Simulation summary

β-Ga2O3 (C2/m), Be on Ga's site next to Ca on Ga's site, charge 0, on the Ga site with 4 O at 1.84 to 1.87 Å and the Ga site with 6 O at 1.94 to 2.08 Å, atom: O with 1 O at 1.51 Å, 1 Be at 1.72 Å, 1 Ga at 2.16 Å and 1 Ca at 2.40 Å, 1.7 Å from the defect by r²SCAN → ground-state q_Bader(O) -0.78 e, Δq_Bader(O) relative to the pristine bulk 0.52 e
dangling bond of Si3≡Si• type near the Si(001)/HfO₂ interface, 0.6 Å into the Si from interface 1, the upper (001) face of Si against HfO2, total charge 0, reaction: Si• + HCl → Si-Cl + H by r2SCAN + harmonic transition-state theory (remark: one path at one site in one model; the bonds that change differ from those named; the released atom ends up bonded, not free; more than one step, with one saddle converged; only H's modes are counted; no tunnelling; not checked against measurements) → factor by which the reverse reaction is faster with hydrogen than with deuterium at 125 °C 2.9, factor by which the reverse reaction is faster with hydrogen than with deuterium at 400 °C 1.9
interstitial hydrogen in amorphous indium gallium zinc oxide (In:Ga:Zn = 2:1:2), 161-atom cell, configuration 5 by r2SCAN + transition-state theory (remark: a learned potential made the glass; the activation energy is too high, to judge by measurements) → log D_0 (base 10, D_0 in cm²/s) from the Arrhenius relation D = D_0 exp(-E_a/kT), q = +1, 100 to 400 °C -1.8
ZrF₂* → ZrF* + F* on the Al-terminated D0₂₃ ZrAl₃(110) surface by r2SCAN+rVV10//rev-vdW-DF2 (remark: this method puts whole depositions too far uphill) → ΔE of reaction with adsorbates at infinite separation 0.18 eV
third transition state in the aqueous cleavage of the Si-Si bond of Si(OH)F-Si on an edge of a ten-atom cage cut from silicon and capped with H, as on a (100) face (a cluster model of silicon) by HF with H3O⁺, 3 further explicit waters, etchant at 1 mol/L, its parts already together, associative path; at this point: 2 H transfers by B3LYP-D4/C-PCM → d(Si–Si) for the bond to the leaving group 4.101 Å, magnitude of the imaginary vibrational frequency 149 cm⁻¹
a-AlF₃, ligand transfer F* + Sn(acac)2 → acac* + SnF(acac), which hands acac to a top Al atom (originally bonded to 5 F), A = 1.39 nm² per surface cell by rev-vdW-DF2//r2SCAN+rVV10 (remark: not checked against measurements; one site of one small amorphous model) → E_ads before reaction (negative = bound) -2.07 eV, overall reaction energy, separated reactants to separated products -0.62 eV, E(adsorbed products) − E(separated reactants) -1.24 eV, energy to desorb the gaseous product 0.62 eV
α-quartz SiO₂ (P3₂21), V_O–S_O center, charge +1, spin 1/2, about C1 symmetry, nucleus: O with 2 Si at 1.61 Å, 1.61 Å from the atom with the most spin by HSE (remark: this charge is never the stable one) → integrated p spin density inside the atomic PAW sphere 0.035 electrons
Cu self-diffusion along the coincidence interface of Cu(111) with Ta-terminated trigonal Ta2N(0001), 13:9 supercell match, relative rotation 13.9°, with the strain (-1.2% and -1.2%) applied to Ta₂N by GGA-PBEsol (remark: the same calculation in r2SCAN missed its lab check; an idealized interface) → E_f(V_Cu) 0.28 eV, formation energy E_f of the Cu self-interstitial defect 2.46 eV